Computed values

1. InGaAl3Sb5 (R3m, no. 160), (0001) in-plane biaxial strain of -3%: DFT-PBEsol strain energy per atom 19.10 meV atom⁻¹, average in-plane normal stress (+ tensile, − compressive) -3.537 GPa
2. Mn2RuGa (P4/mmm), at 8 GPa: PBEsol+DMFT largest paramagnetic-state d-shell local moment at long times 3.028 μB, maximum instantaneous local moment of a d shell 3.316 μB
3. Ag2CdZn3Ga2S8 (P1, no. 1), uniaxially strained by +3% along [010]: DFT (r2SCAN) hole effective mass mh* harmonically averaged over directions 0.565 m0, strain energy per atom 3.961 meV atom⁻¹, uniaxial stress (+ tensile, − compressive) 2.097 GPa
4. CaCuO2 (P21/m), at 6 GPa: hybrid DFT (HSE06) calculated electronic band gap 0.00 eV; vs experiment: CaCuO2 (P4/mmm) at ambient pressure: band gap = 1.5 eV
5. Hf3Zr3RhSb2 (P-62m, no. 189): TPSS density of electronic states g(E) within roughly 0.2 eV on either side of the Fermi level 0.713 states/eV per atom
6. C16H14IN3Te2 (P1, no. 1): rVV10 effective mass of electrons 3.15 m0
7. CdSiO3 (P21/c), -2% uniaxial strain along [010]: DFT-PBEsol effective mass of electrons 0.37 m0
8. CsCdInP2 (C2/m, no. 12): DFT-PBEsol effective mass of electrons 0.16 m0
9. C14H12N2S4 (P-1), at 2 GPa: DFT (LDA) (remark: doubtful) effective mass of electrons 1.95 m0
10. BaOsF6 (R-3m, no. 166), at a pressure of 10 GPa: hybrid DFT (HSE06) magnetic moment 0.25 μB/atom
11. NiVO4 (P2/c), at 3 GPa: WC magnetic moment 0.17 μB/atom
12. CoPtAl2 (P21), +0.75% uniaxial strain along [100]: DFT (r2SCAN) density of electronic states g(E) within roughly 0.2 eV on either side of the Fermi level 0.227 states/eV per atom, spin polarization near the Fermi level -15.16 %, maximum local spin moment 1.181 μB
13. Co3Al2 (R-3m, no. 166), uniaxially strained by +1.6% along [0001]: DFT-PBEsol magnetic moment 0.52 μB/atom
14. calcium bromide (R-3m, no. 166), at the lattice parameters of SrBr2: HSE06+BSE ground-state direct-exciton binding energy 0.720 eV, lowest dipole-allowed exciton energy 4.519 eV, 589 nm refractive index with excitonic contributions included 1.831
15. Bi3O4Br (P4/mmm, no. 123): hybrid DFT (HSE06) calculated direct band gap 2.668 eV, hole effective mass mh* harmonically averaged over directions 3.233 m0
16. OsAsP (P2/m): B1WC calculated electronic band gap 1.40 eV